CCCC adsorbed on the Mo(110) surface | rev-vdW-DF2 | shortest interfacial C–Mo bond, adsorbate C to surface Mo 2.05 angstrom | maximum C–C bond distance in the adsorbate 1.41 angstrom